| Formula | Space group | Case | Theory | Remark | Result |
|---|---|---|---|---|---|
| tetragonal Sc2Cu2In | P4/mbm, No. 127 | (100) facet, 14.3 Å film | WC | doubtful: it includes the strain energy of another functional's geometry | surface energy 1.61 J/m2 |
| Hf2Ti3Ge4 | P21/c | (010) surface, 6.8 Å film | HISS | - | work function 3.29 eV |
| monoclinic CsLiSe | P21/m, No. 11 | - | r²SCAN | - | volume 39.1 Å³/atom |
| monoclinic Ba2SiSSe3 | P21/m, No. 11 | - | GGA-PBEsol | - | bulk modulus 28 GPa |